{"formula": "LaNiCu2", "sg": "P-1", "case": "(001) surface, 6.0 Å film", "xc": "SG4", "remark": "doubtful: it includes the strain energy of another functional's geometry", "surface energy γ [J/m2]": 1.4}
{"formula": "V5Al2", "sg": "C2/m", "case": "(001) surface, 6.6 Å film", "xc": "HSE", "remark": "doubtful: it includes the strain energy of another functional's geometry", "surface energy γ [J/m2]": 2.6}
{"formula": "(001)-oriented tetragonal GaMnGe surface", "sg": "I4/mmm", "case": "film thickness 5.7 Å", "xc": "HSE", "remark": "doubtful: it includes the strain energy of another functional's geometry", "surface energy γ [J/m2]": 0.7}
{"formula": "(101̄0)-oriented rhombohedral Zn₂Au₄LaMg surface", "sg": "R3̄m", "case": "film thickness 5.1 Å", "xc": "GGA-PBEsol", "surface energy γ [J/m2]": 1.0}
{"formula": "(010)-oriented orthorhombic NbYN₂ surface", "sg": "Pnma", "case": "film thickness 4.9 Å", "xc": "vdW-DF3-opt1", "remark": "doubtful: it includes the strain energy of another functional's geometry", "surface energy γ [J/m2]": 2.3}
{"formula": "ScNiSn", "sg": "Pnma", "case": "(100) surface, 9.9 Å film", "xc": "GAM", "remark": "doubtful: it includes the strain energy of another functional's geometry", "surface energy γ [J/m2]": 1.6}
{"formula": "(0001)-oriented hexagonal IrRu₃ surface", "sg": "P6₃/mmc", "case": "film thickness 8.6 Å", "xc": "r2SCAN+rVV10", "surface energy γ [J/m2]": 3.2}
{"formula": "(010)-oriented monoclinic SrSbS₂I surface", "sg": "P2₁/m", "case": "film thickness 7.9 Å", "xc": "r²SCAN", "remark": "doubtful: it includes the strain energy of another functional's geometry", "surface energy γ [J/m2]": 0.3}
{"formula": "(110)-oriented tetragonal Cd₂SPo surface", "sg": "I4̄2d", "case": "film thickness 4.4 Å", "xc": "GGA-PBEsol", "surface energy γ [J/m2]": 0.2}
{"formula": "(100)-oriented orthorhombic Mg₅Sb surface", "sg": "Cmmm", "case": "film thickness 8.9 Å", "xc": "HSE", "remark": "doubtful: it includes the strain energy of another functional's geometry", "surface energy γ [J/m2]": 0.6}
{"formula": "(110)-oriented cubic WVNbTa surface", "sg": "F4̄3m", "case": "film thickness 4.5 Å", "xc": "r²SCAN", "surface energy γ [J/m2]": 2.7}
{"formula": "ScNi2Ge2", "sg": "I4/mmm", "case": "(100) surface, 3.9 Å film", "xc": "SevenNet-l3i5 (machine-learned potential)", "surface energy γ [J/m2]": 1.0}
{"formula": "(110)-oriented monoclinic Y₆AsN₂S₂ surface", "sg": "C2/m", "case": "film thickness 15.9 Å", "xc": "GGA-PBEsol", "surface energy γ [J/m2]": 1.2}
{"formula": "BaPdCuSb2", "sg": "P4/nmm", "case": "(100) surface, 9.3 Å film", "xc": "DFT-LDA", "remark": "doubtful: it includes the strain energy of another functional's geometry", "surface energy γ [J/m2]": 0.9}
{"formula": "(100)-oriented orthorhombic PdCa₃ surface", "sg": "Pnma", "case": "film thickness 7.7 Å", "xc": "GGA-PBEsol", "surface energy γ [J/m2]": 0.6}
{"formula": "(010)-oriented monoclinic OsK₂Cs₂O₄ surface", "sg": "C2/m", "case": "film thickness 6.4 Å", "xc": "r2SCAN+D3(BJ)", "remark": "doubtful: it includes the strain energy of another functional's geometry", "surface energy γ [J/m2]": 0.5}